[PET-MAD-S 1.6+D3(BJ) (machine-learned potential)] Cd3Zn4Te7 (P1), antimony atom occupying a tellurium lattice site (Sb_Te) (site 3 of 7), 1 of 14 replaced: substitution energy = 1.41 eV
[MACE-MPA-0 (machine-learned potential)] ε-Fe, arsenic substitutional (As_Fe), 1 of 36 replaced: substitution energy = 0.31 eV
[r2SCAN meta-GGA] Fe6CoGe (P4/mmm), Al substituting for Co, 1 in 4: substitution energy = -0.15 eV
[DFT (PBEsol)] Pb3O4 (Pbam), selenium atom occupying a lead lattice site (Se_Pb) (site 1 of 2), 1 of 12 replaced: substitution energy = 1.08 eV
[DFT (PBEsol)] Hf5Ti2C7 (C2/m), nitrogen atom occupying a carbon lattice site (N_C) (site 2 of 4), 1 of 21 replaced: substitution energy = -2.36 eV
[GAM] Ca2Nb2O7 (Fd-3m), Cr substituting for Nb, 1 in 8 (remark: doubtful: it includes the strain energy of another functional's geometry): substitution energy = 4.39 eV
[r²SCAN-L] Cu2InAlSe4 (I-42m), Tl substituting for In, 1 in 4 (remark: doubtful: it includes the strain energy of another functional's geometry): substitution energy = 1.01 eV
[r²SCAN-L] VWTaC3 (P3m1), titanium atom occupying a vanadium lattice site (Ti_V), 1 of 4 replaced (remark: doubtful: it includes the strain energy of another functional's geometry): substitution energy = -1.39 eV
[r²SCAN+SOC] La2PdAu3Ge4 (P-4m2), indium atom occupying a germanium lattice site (In_Ge) (site 2 of 3), 1 of 16 replaced (remark: doubtful: it includes the strain energy of another functional's geometry): substitution energy = -0.19 eV
[TPSS] MgGeSn2O6 (R3), gallium atom occupying a tin lattice site (Ga_Sn) (site 2 of 2), 1 of 8 replaced (remark: doubtful: it includes the strain energy of another functional's geometry): substitution energy = -0.37 eV
[HSE06 hybrid DFT] Sc2ZrN2 (R-3m), Hf substituting for Sc, 1 in 14: substitution energy = 0.44 eV
[r2SCAN meta-GGA] Pt4Cu3Al (C2/m), Co substituting for Pt, 1 in 16: substitution energy = 0.93 eV
[r²SCAN+rVV10] Fe13Ga3 (Amm2), germanium atom occupying a gallium lattice site (Ge_Ga) (next to 12 Fe and 2 Ga), 1 of 6 replaced (remark: doubtful: it includes the strain energy of another functional's geometry): substitution energy = 0.16 eV
[HSE06 hybrid DFT] C40 TaSi2 (P6422), rhenium atom occupying a tantalum lattice site (Re_Ta), 1 of 18 replaced (remark: doubtful: it includes the strain energy of another functional's geometry): substitution energy = 0.75 eV
[r²SCAN+rVV10] Pb8S6SeTe (P2/m), Li substituting for Pb (site 3 of 4), 1 in 16: substitution energy = -0.43 eV
[DFT (PBEsol)] Y3CuSiS7 (P63), Cl substituting for S (site 1 of 3), 1 in 28: substitution energy = 1.02 eV
[HSE06 hybrid DFT] CsLiMnTe2 (I-4m2), copper atom occupying a manganese lattice site (Cu_Mn), 1 of 5 replaced (remark: not the ground state; doubtful: it includes the strain energy of another functional's geometry): substitution energy = 1.93 eV
[WC] TaNb3C4 (Pm-3m), tungsten atom occupying a tantalum lattice site (W_Ta), 1 of 4 replaced (remark: doubtful: it includes the strain energy of another functional's geometry): substitution energy = 1.62 eV
[r2SCAN meta-GGA] Ti2ZrMoSe8, antimony atom occupying a selenium lattice site (Sb_Se) (next to 1 Mo and 2 Ti) in a sheet, 1 of 16 replaced: substitution energy = 1.68 eV
[r²SCAN-L] LaRhP (I41md), antimony atom occupying a phosphorus lattice site (Sb_P), 1 of 10 replaced (remark: doubtful: it includes the strain energy of another functional's geometry): substitution energy = 1.05 eV
[r²SCAN+D3(BJ)] Bi3TaO7 (C2221), Mo substituting for Ta, 1 in 4 (remark: doubtful: it includes the strain energy of another functional's geometry): substitution energy = 3.94 eV
[rMS-RPBEl] HfPdSn (P63mc), molybdenum atom occupying a hafnium lattice site (Mo_Hf), 1 of 12 replaced (remark: doubtful: it includes the strain energy of another functional's geometry): substitution energy = 2.62 eV
[DFT (PBEsol)] Ti2FePt2CuAl2 (P-4m2), lithium atom occupying a copper lattice site (Li_Cu), 1 of 4 replaced: substitution energy = -0.33 eV
[DFT-LDA] cinnabar-type CdTe, rhodium atom occupying a cadmium lattice site (Rh_Cd), 1 of 12 replaced: substitution energy = 1.08 eV
[PET-MAD-S 1.6 (machine-learned potential)] B2PSb (R3m), silicon atom occupying a phosphorus lattice site (Si_P) (site 2 of 2), 1 of 18 replaced: substitution energy = 0.93 eV
[optB88-vdW] WTi2O6 (C222), Sc substituting for W, 1 in 4 (remark: doubtful: it includes the strain energy of another functional's geometry): substitution energy = -6.49 eV
[r2SCAN meta-GGA] Zn2SiO5 (Cm), copper atom occupying a zinc lattice site (Cu_Zn), 1 of 8 replaced: substitution energy = 2.39 eV
[DFT-LDA] Ag3Sn (I4/mmm), cadmium atom occupying a silver lattice site (Cd_Ag) (site 1 of 2), 1 of 24 replaced (remark: doubtful: it includes the strain energy of another functional's geometry): substitution energy = 0.21 eV
[HSE06 hybrid DFT] Ba3W2O9 (R-3c), scandium atom occupying a barium lattice site (Sc_Ba), 1 of 6 replaced: substitution energy = 2.25 eV
[DFT-LDA] Sc2GaAlN4 (P2/m), In substituting for Al, 1 in 4 (remark: doubtful: it includes the strain energy of another functional's geometry): substitution energy = 3.56 eV
[DFT (PBEsol)] Hf3Si2 (P4/mbm), As substituting for Si, 1 in 12: substitution energy = -0.24 eV
[DFT (PBEsol)] PbHg3Te4 (P-43m), indium atom occupying a lead lattice site (In_Pb), 1 of 4 replaced (remark: doubtful): substitution energy = -0.58 eV